According to r2SCAN+rVV10 on r2SCAN geometries, the recoil ejection of HfF5 from the surface of rearranged form of amorphous HfO2 with F, then modified (added HF: 6.7 per nm²) (kick along the outward normal to the group HfF5 as a whole with ligands that it shared with its neighbours, which has 2 Hf-F and 3 F-Hf bonds to the surface and whose Hf lies 1.62 Å below the highest atom, 1.19 nm² cell at 0 K) (remark: not checked against measurements; a learned potential made the glass) has a frozen-fragment dissociation energy for loss of neutral HfF₅ of 13.19 eV.